DFT results

We ran HSEsol on BaZnGe (P63/mmc) (+2.4% (0001) biaxial strain) (remark: without LO-TO splitting) and found that its highest Γ-point phonon frequency is 179 cm^-1.